{"compound": "hafnium titanate", "space_group": "C2/m", "system": "(001) plane strained biaxially by +1.5%", "method": "B3LYP+D3(BJ)-ATM", "computed smallest valence-to-conduction band gap at the same k-point [eV]": 5.270}
{"compound": "PbMnCO4", "space_group": "Pnma", "method": "PBE+U", "formation energy [eV atom⁻¹]": -1.86}
{"compound": "Zn₂SSe", "space_group": "P3m1", "method": "GW (G₀W₀@PBE)", "computed smallest valence-to-conduction band gap at the same k-point [eV]": 2.434}
{"compound": "Ti₂WN₃", "space_group": "I4/mmm", "method": "PET-OMAD-S (machine-learned potential)", "remark": "without LO-TO splitting", "highest phonon wavenumber at q = 0 (without LO–TO splitting) [cm-1]": 599}
{"compound": "WMo₃", "space_group": "R-3m", "system": "ε_[1-100] = +2.4%, uniaxial", "method": "EAM (force field)", "average volume per atom [Å3/atom]": 15.9}
{"compound": "Cs4BiTaCl12", "space_group": "R-3m", "system": "-0.5% biaxial strain in the (0001) plane", "method": "WC", "remark": "doubtful", "average electron effective mass [m_e]": 4.06}
{"compound": "ScBi₂FeO₆", "space_group": "R3", "method": "PBE", "remark": "doubtful", "average electron effective mass [m_e]": 3.73}
{"compound": "Bi₄SSe₅", "system": "2D sheet", "method": "PBEsol", "a-axis length [Å]": 4.091, "b lattice parameter [Å]": 7.086, "average nearest-neighbor distance ⟨d_NN⟩ [Å]": 2.845, "vertical distance between the top and bottom atoms [Å]": 7.025}